{"formula": "lithium bismuthate (LiBiO₃)", "sg": "#167", "case": "(112̄0)-oriented surface, 5.5 Å film", "xc": "r2SCAN meta-GGA", "IP [eV]": 7.35}
{"formula": "Y₂ScGaN₄ (010)", "sg": "#8", "case": "8.1 Å film", "xc": "HSEsol", "electron affinity (EA) [eV]": 2.57}
{"formula": "Au2Ni3Sn2", "sg": "C2/m", "case": "(001) surface, 5.0 Å film", "xc": "DFT (PBE)", "γ_surf [J m-2]": 0.84}
{"formula": "zinc-blende BP", "sg": "F-43m", "case": "(110) surface, 11.2 Å film", "xc": "r2SCAN meta-GGA", "remark": "doubtful: it includes the strain energy of another functional's geometry", "γ_surf [J m-2]": 2.10}
{"formula": "TiSiO4", "sg": "Cmmm", "case": "(010) surface, 9.4 Å film", "xc": "HSE03", "calculated direct band gap [eV]": 1.782}
{"formula": "Na2TaNbO6", "sg": "P4/mmm", "xc": "DFT (PBEsol)", "remark": "doubtful", "effective mass of electrons [m_0]": 0.39}
{"formula": "Pt2GeSi", "sg": "Pmc21", "case": "(010) surface, 18.3 Å film", "xc": "DFT-LDA", "mean density of states in a window of roughly ±0.2 eV centred on E_F [states/eV per atom]": 0.383}
{"formula": "Ge₃Si₃N₈", "sg": "#166", "case": "substitutional C impurity at the N site (CN) (next to 2 Ge and 2 Si), 1 in 16", "xc": "DFT (PBEsol)", "substitution energy E_sub [eV]": 3.69}
{"formula": "MnCoPdNi (110)", "sg": "#25", "case": "8.5 Å film", "xc": "DFT (PBEsol)", "γ_surf [J m-2]": 1.95}
{"formula": "tantalum metal (Ta)", "case": "slab model of the (111) surface, about 10 Å thick, with Fe for the outermost Ta", "xc": "DFT (PBEsol)", "net magnetic moment μ [μ_B/atom]": 0.25}
{"formula": "NbW (010)", "sg": "#65", "case": "11.2 Å film", "xc": "DFT (PBEsol)", "calculated energy band gap [eV]": 0.00}
{"formula": "Fe2Ni", "case": "(10-10) film, about 10 Å thick ({211} on the underlying cubic axes)", "xc": "DFT-LDA", "mean density of states in a window of roughly ±0.2 eV centred on E_F [states/eV per atom]": 1.252, "electron spin polarization in an energy window around E_F [%]": -55.21, "largest single-site spin moment (m_max) [Bohr magnetons]": 2.764}
{"formula": "SnSiGe₂", "sg": "#122", "xc": "DFT (PBE)", "E_form [eV per atom]": 0.04}
{"formula": "In₃GaPAs₃", "sg": "#6", "xc": "DFT (PBE)", "cell volume per atom [A^3/atom]": 27.8}
{"formula": "LiPtAl₂", "sg": "#225", "case": "neutral antisite Al on the Pt sublattice (AlPt), 32-atom cell", "xc": "DFT-LDA", "mean density of states in a window of roughly ±0.4 eV centred on E_F [states/eV per atom]": 0.200}
{"formula": "Ni₂GaAl₂", "sg": "#156", "xc": "SevenNet-0 (machine-learned potential)", "lowest ω_opt(Γ) (< 0 if imaginary) [1/cm]": 114.5}